| Compound | Space group | Case | Functional | Remark | Result |
|---|---|---|---|---|---|
| bare Mo(110) surface | - | reaction GaMe3 → C3H8Ga* + H* (by C-H scission; GaMe3 = trimethylgallium) at a full inhibitor layer of butanethiol (bound by BuSH → C4H9S* + ½ H2; 5.9 per nm²), less one molecule per cell,, 1.54 nm² supercell, gas pressure 10 Pa | transition-state theory on optB88-vdW//r2SCAN+rVV10 | not checked against measurements; from a constrained structure, not a true saddle; other bonds change too; the top may be a constrained point on the way into the layer; with estimated vibrations | log10 of the reverse rate constant in s⁻¹ (250 °C) 0.3 |
| Be-doped InAs (F-43m, 2.8×10²⁰ cm⁻³, 1.56% of In sites substituted) | - | non-SOC calculation, ordered array of charge-neutral dopants, undoped r2SCAN+rVV10 cell parameters | LAK on r2SCAN geometries | not checked against measurements | band velocity relative to the undoped band's (corrected for the array's band folding, at the Fermi surface) 0.98; spectral weight kept by the unfolded band (at the Fermi surface) 99 %; share of the band on Be (at the Fermi surface) 0.2 %; share of the band on the replaced atom before doping (at the Fermi surface) 0.4 % |
| amorphous InGaZnO4 (cooled at 270 K/ps) | - | H atom (of a hydroxyl; nearest O at 0.972 and 2.20 Å; its O has Zn at 1.95 Å (which has 4 O), Zn at 2.11 Å (5 O), In at 2.35 Å (5 O)) at interstitial H (charge -1; as a hydroxyl; nearest metals Zn at 2.4 Å, Zn at 2.5 Å, In at 2.7 Å, In at 2.8 Å and Ga at 3.2 Å) | LAK on r2SCAN geometries | such values missed their lab check, which had only other elements; a learned potential made the glass; metals trap two of the electrons, and in HSE06 such forms are almost never as stable as charge +1 | quadrupole coupling C_Q of ²H 0.279 MHz; field-gradient asymmetry η 0.02 |
| AlN(0001) slab in which three of every four top aluminum atoms carry NH2 and the fourth carries NH3 | - | bis(acetylacetonato)dicarbonylruthenium adsorbed, 1.00 nm² supercell, gas pressure 10 Pa | transition-state theory on r2SCAN+rVV10 | not checked against measurements; crowded by its periodic images; the polar slab has an unscreened field | log10 of the equilibrium fractional coverage by the intact molecule, ignoring reactions (250 °C) -8.9 |
| the reaction Ru(C2H5)Cp(CO)2* → Ru(cyclo[CCHCHCHCH])(C2H5)(CO)2* + H* on Ru(0001) precovered with 5.0 O per nm² | - | 1.59 nm² cell | rev-vdW-DF2 | this method missed its lab check on clean surfaces' barriers | activation barrier from the adsorbed reactant 0.42 eV; energy of the transition state relative to the gas-phase reactant -1.76 eV; energy of the transition state less that on the clean surface, both relative to the gas 0.86 eV |
| the gas-phase dissociative electron attachment e⁻ + Fe(CO)3(PH3) → Fe(CO)3⁻ + PH3 | - | - | r2SCAN-D4//ωB97X-D3(BJ) | not checked against measurements; a ground state's spin is unsure | thermochemical threshold energy at 0 K -0.59 eV |
| gaseous TeHMe | - | name: hydrido(methyl)tellurium | ωB97X-D3(BJ) | - | Te-H distance (center to ligand) 1.651 Å; Te-C distance 2.132 Å; C-Te-H angle 94 degrees |
| Cu in fcc Rh (at the Σ5 (001) twist GB) | - | boundary loaded with 1.38 solute atoms per nm² | RPBE | the same calculation in r2SCAN missed its lab check | segregation energy from its most stable site in bulk Rh (negative if bound) (most stable site) -0.20 eV |
| V_O defect in the interface region of a-HfO2 on a-In2O3 | - | 6.5 Å into the amorphous In2O3 from interface 1, total charge 0, reaction: the O vacancy + H2 → 2 H on its cations | RPBE + transition-state theory with a kT/h prefactor | one path at one site in one model; more than one step, with one saddle converged; not checked against measurements | log10 of the zero-point-corrected reverse rate per second (at 125 °C) 6.8; log10 of the zero-point-corrected reverse rate per second (at 400 °C) 9.5 |
| zinc-blende AlP | F-43m | F on P's site, neutral, F relaxed off the site, like an interstitial beside a vacancy, 1e20 defects/cm³ | HSE06 (partly with r2SCAN force constants) + T-matrix and Boltzmann transport | the same calculation in r2SCAN missed its lab check | lattice thermal conductivity at 300 K (with only the defect's mass change) 97.6 W/(m K); lattice thermal conductivity at 300 K (with only the defect's force-constant change) 41.5 W/(m K) |
| amorphous Si3N4 with 4.3 NH2 and 4.3 NH per nm², carrying the product of N-H* + RuCp2 → N-Ru(C5H5)* + CpH | - | reaction Ru(C5H5)* + H2 → RuH(C5H5)* + H* (with that H on an atom that held the fragment), 1.16 nm² of surface per supercell | HSE06-D3(BJ)//r2SCAN+rVV10 | not checked against measurements; its edge-sharing tetrahedra may be unusually reactive; one patch of a glass that a learned potential made; the slab has a lower form | transition-state energy (relative to the separated reactants) 0.57 eV; reaction energy (from the separated reactants to the adsorbed products) -0.50 eV |
| Nb4N3 | I4/mmm | Cu on N's site, the lowest of the inequivalent sites, rich limits set by the pure elements or spontaneous vacancies, ignoring other compounds | optB86b-vdW on r2SCAN geometries | not checked against measurements | solution energy (Nb-rich, Cu from bulk Cu) 3.12 eV; solution energy (N-rich, Cu from bulk Cu) 5.81 eV |
| beta-Ga2O3 | C2/m | Os on Ga's site, in its lowest form at each charge | DD-r2SCAN | not checked against measurements | relaxation volume (charge 0) 4.7 Å³ |
| 4-atom Mo cluster on bare distorted cubic TaN(100) | - | non-reacted adsorption configuration | DFT (PBEsol) | the same calculation in r2SCAN+rVV10 missed its lab check; rests on an intact structure that is metastable against reacting with the surface; a soft, vacancy-free slab, unlike the real crystal | energy of the heaped or upright form less the flat-lying form 2.14 eV |
| amorphous SiO2 with 4.1 OH per 100 Å² of surface | - | W(CO)6 adsorbed, 1.45 nm² of surface per supercell | transition-state theory on optB88-vdW//r2SCAN+rVV10 | not checked against measurements; one patch of a glass that a learned potential made; the slab has a lower form | Arrhenius activation energy of molecular desorption (250 °C) 0.85 eV; log10 of the rate constant of molecular desorption in s⁻¹ (150 °C) 7.5; log10 of the rate constant of molecular desorption in s⁻¹ (250 °C) 9.5; log10 of the rate constant of molecular desorption in s⁻¹ (350 °C) 10.8; log10 of the rate constant of molecular desorption in s⁻¹ (450 °C) 11.7 |
| gas-phase reaction Co(acac)2 + H2 → CoH(acac) + Hacac | - | acac: acetylacetonato | ωB97M-V//PBE0-D3(BJ) | not checked against measurements; the saddle lies below the separated products; oxidative addition wasn't searched | activation enthalpy at 298 K (one step, from separated reactants) 130.7 kJ/mol; Gibbs energy of activation at 298 K and 1 bar (one step, from separated reactants) 158 kJ/mol; Gibbs energy of activation at 500 K and 1 bar (one step, from separated reactants) 179 kJ/mol; Gibbs energy of activation at 700 K and 1 bar (one step, from separated reactants) 201 kJ/mol |
| polar orthorhombic (Pca21) HfO2 | - | (011)-oriented film, -1% biaxial strain | r2SCAN meta-GGA | not checked against measurements | mean static permittivity (at fixed strain) 20.9; static permittivity normal to the film (at fixed strain) 22.5; mean optical permittivity 4.72; static permittivity along the long axis a (at fixed strain) 18.5; static permittivity along b (at fixed strain) 23.1; static permittivity along the polar axis c (at fixed strain) 21.1 |
| HfO2/SiO2/Si(110) | - | O atom (bonded to 1 Si at 1.62 Å and 1 Hf at 1.95 Å with an angle of 143°; 2.0 Å into the amorphous SiO2 from the SiO2/HfO2 interface nearest the channel's upper face) in a stack | HSE06 hybrid DFT | one small model of the interface | intrinsic-atomic-orbital (IAO) charge of O (ground state) -0.84 e |
| pristine Ta(110) | - | Cl atom (bonded to 3 Ta of the surface; Cl-surface Ta 2.52 to 2.63 Å; one of 2 alike) of reacted AlCl3 (split into Al (on Ta) and 3 × Cl (on Ta)), adsorbate coverage of 0.81 per nm² | RPBE ΔSCF on r2SCAN+rVV10 geometries | not checked against measurements; other products may be lower | core-level Cl 2p3/2 binding-energy shift (relative to Cl bonded to Al in gaseous AlCl3, after adding the adsorbate-free surface's work function) -2.14 eV |
| gaseous Sn(hmds) | - | name: (bis(trimethylsilyl)amido)tin | ωB97M-V//ωB97X-D3(BJ) | not checked against measurements | vertical ionization energy 6.11 eV; adiabatic ionization energy 5.72 eV; vertical electron affinity 0.76 eV; adiabatic electron affinity 1.08 eV; anion vertical detachment energy 1.26 eV |
| diffusion of the pair of substitutional Ge and a vacancy on Si sites along the Σ5 (310)[001] symmetric tilt grain boundary in diamond-cubic Si | - | charge 0 | DD-PBE0 | not checked against measurements; its electronic state is unsure; not relaxed in its magnetic state | segregation energy from the same defect in bulk Si (negative if bound) -1.63 eV |
| gas-phase reaction FeCp(SiH3)(CO)2 → Fe(SiH3)(CO)2 + Cp | - | - | PBE0-D3(BJ) | - | shortest Fe-C distance to the leaving ligand in the reactant 2.078 Å; longest Fe-C distance to the leaving ligand in the reactant 2.087 Å; total Wiberg-Mayer bond order to the leaving ligand 1.25; Bader charge on the leaving ligand in the reactant -0.19 e; electronic dissociation energy to unrelaxed fragments 525 kJ/mol |
| sapphire (alumina) | - | chromium on the aluminum site (Cr_{Al}) | HSE06 hybrid DFT | a charge may not be stable; the carriers may be the host's own; this method missed its lab check | highest stable charge 2 e |
| the gas-phase dissociative electron attachment e⁻ + Si(iPr)Cl3 → SiCl3 + iPr⁻ | - | - | ωB97M-V//ωB97X-D3(BJ) | not checked against measurements | thermochemical threshold energy at 0 K 4.08 eV |
| substrate-free Hf0.5Zr0.5O2 film with a thickness of 6 cation layers, cut parallel to the (001) plane of the polar Pca21 crystal | - | polar along c, alternating Hf/Zr cation planes, 26 Å² surface cell with 2 HCl added per face, faces named after the polarization direction as cut | HSE06 on r2SCAN+rVV10 geometries | not checked against measurements | energy of the crystal that it was cut from relative to the bulk monoclinic (P21/c) phase 67.1 meV per cation |
| Si dangling-bond center (•Si≡N3) with its Si replaced by Sb near the interface between SiO2 and the underlying Si3N4 | - | distance from interface 1 into the amorphous Si3N4: 2.0 Å | HISS | one site in one model; a metastable level in HSE06; the glass itself may hold the carrier; the same calculation in HSE06 missed its lab check | transition level above valence band of amorphous Si3N4 (0/-1) 5.14 eV |
| an isolated pair of neutral Mn and Ta atoms | - | lowest electronic state found, classical scattering by the repulsive part of the potential, by centre-of-mass energy | scalar-relativistic PBE0 | not checked against measurements | momentum-transfer cross section (at 100 eV) 3.77 Å²; momentum-transfer cross section (at 300 eV) 2.54 Å²; momentum-transfer cross section (at 1000 eV) 1.50 Å²; momentum-transfer cross section (at 3000 eV) 0.831 Å² |
| reactant complex of the gas-phase ligand exchange Pt(CH3)2(cod) + AlCl3 → Pt(CH3)(cod)Cl + Al(CH3)Cl2 | - | singlet; cod: 1,5-cyclooctadiene | ωB97X-D3(BJ) | - | Al-C distance (bond that the reaction forms) 2.76 Å; Al-C Mayer bond order (bond that the reaction forms) 0.14 |
| zinc-blende boron phosphide | F-43m, #216 | chlorine on the phosphorus site (Cl_{P}), q = +2, no scattering by free electrons or holes | PBEsol (partly with r2SCAN force constants) + T-matrix and Boltzmann transport | the same calculation in r2SCAN missed its lab check on dopants that give free carriers; from a small supercell, whose images affect the defect strongly | lattice thermal conductivity at 300 K (1e17 defects/cm³) 492 W/(m K); lattice thermal conductivity at 300 K (1e18 defects/cm³) 465 W/(m K); lattice thermal conductivity at 300 K (1e19 defects/cm³) 355 W/(m K); lattice thermal conductivity at 300 K (1e20 defects/cm³) 178 W/(m K); lattice thermal conductivity at 300 K (1e21 defects/cm³) 65.5 W/(m K) |
| zinc-blende SiGe | F-43m | Sn on Ge's site next to interstitial H, an ordered alloy, charge -1, C3v symmetry, local vibrational mode: the 3rd highest of 4, mostly of atoms other than the defect's H, degenerate | PBEsol at r2SCAN's lattice | the cell may be too small | harmonic wavenumber (64-site cell, one k-point) 415 cm-1 |
| organosilicate glass (SiCOH) with two methyl groups to three Si (modelled as Si27C18O45H54) | - | reaction Si-O + HF → Si-F + H-O of one molecule with one Si-O bond, at one 1.63 Å bond picked as typical, with the attacked Si bonded to 3 O and 1 C, and the leaving O to 2 Si at an angle of 145° to the bond, at the transition state | r2SCAN+rVV10 | the glass is a bond-switching model | imaginary wavenumber with the rest of the glass held still 161 cm-1; distance from the attacked Si to the leaving O 1.83 Å; distance from the attacked Si to the molecule's F 1.97 Å; distance from the molecule's F to the transferred H 1.36 Å; distance from the leaving O to the transferred H 1.06 Å |
| Al-terminated γ-TiAl(110) surface with adsorbed Al(N(CH3)2)2Cl | - | - | rev-vdW-DF2 | - | shortest bond from adsorbate Al to surface Al 2.78 Å; shortest bond from adsorbate Al to surface Ti 2.87 Å; shortest bond from adsorbate N to surface Al 2.01 Å; Al-N bond length within the adsorbate 2.01 Å; C-N bond length within the adsorbate 1.48 Å; Al-Cl bond length within the adsorbate 2.20 Å |